Computed values

Compound	Space group	System	Theory	Remark	Result
InAl₂As₃	Imm2, #44	P = 4 GPa	r2SCAN	-	cell parameter a 4.037 Å; b-axis length 12.12 Å; c 5.719 Å; mass density 4.671 g/cc; mean nearest-neighbour distance 2.439 Å; shortest As nearest-neighbour distance 2.409 Å
Y₂Sc₃N₅	C2/m, #12	-	r2SCAN+rVV10	-	calculated direct band gap 1.038 eV
ordered Rb₀.₅Na₀.₅ZnP	P4mm, #99	-	PBEsol	-	m_h* (harmonic average over directions) 0.455 m₀; shear modulus (VRH average) 17.12 GPa; aggregate Young's modulus Y (VRH) 42.92 GPa; c11 90.92 GPa; c12 13.14 GPa
CrSnO₂	P6₃/mmc, #194	+1.5% biaxial (112̄0) strain at constant perpendicular cell length	PBEsol	without LO-TO splitting	top zone-centre optical mode 518 cm^-1
YScTe	P4/nmm, #129	-	PBEsol	-	E_form -1.0 eV/atom
Cu2ZnGeS2Te2	Fmm2	at 4 GPa	PET-OMat-S (machine-learned potential)	without LO-TO splitting	top zone-centre optical mode 315 cm^-1
TlGa₃Al₂Sb₆	P3m1, #156	-	r2SCAN	-	mass density 5.461 g/cc; mean nearest-neighbour distance 2.686 Å; cell parameter a 4.392 Å; c 21.81 Å; ⟨d⟩ from the Sb site to its 4 NNs 2.704 Å
TaNb₂Mn₃	P4/mmm, #123	-	HSEsol	-	volume per atom 14 Å3/atom